First-principles data

We ran LAK on r2SCAN geometries on a Zn atom (bonded to 4 O; 3.84 Å from the defect) at an O vacancy (charge 0; the missing O was bonded to 1 Ga and 2 Zn; nearest metals Zn at 1.6 Å, Zn at 1.6 Å, Ga at 2.4 Å, Zn at 2.7 Å and Zn at 2.8 Å) in amorphous gallium-zinc oxide (1:5 Ga:Zn) (remark: such values missed their lab check; a learned potential made the glass) and found that its ⁶⁷Zn quadrupolar coupling constant C_Q is 14.5 MHz. We ran hybrid DFT (HSE06) on interstitial H in the near-interface region of a pseudomorphic Al0.5Ga0.5N/GaN(0001) heterostructure (0.1 Å into the Al0.5Ga0.5N from interface 2, the N face, (000-1), of GaN against Al0.5Ga0.5N, bonded to 1 Ga + 1 N at charge +1, bonded to 2 Al + 1 Ga at charge -1) (remark: one site in one model; this method missed its lab check) and found that its effective correlation energy U for defect charge q = 0 is -1.84 eV.